Computed values

crystal, case, theory, remark, Bader charge of the Y atom [e], total Bader charge of the ligands [e], outward displacement of the Y atom [Å], length of the Y atom's shortest bond to the surface [Å], number of the Y atom's remaining bonds to the surface
(010) surface of YF3, "top Y atom (originally bonded to 8 F) carrying 3 hfac (the surface has 3 F fewer), 1.66 nm² slab cell", r2SCAN+rVV10, a state may be metastable; crowded by its periodic images, 2.42, -2.43, 1.16, 2.21, 3